{"compound": "ordered Sn0.25Si0.75O2", "space_group": "C2", "system": "+4.5% biaxial strain in the (001) plane, other dimensions held", "method": "PBEsol", "mean electronic relative permittivity": 2.396, "long-wavelength refractive index (mean over directions)": 1.548}
{"compound": "GaAlPAs", "space_group": "P3m1", "system": "+1.5% biaxial strain in the (0001) plane", "method": "PBEsol", "remark": "doubtful", "mean electronic relative permittivity": 10.78, "long-wavelength refractive index (mean over directions)": 3.284}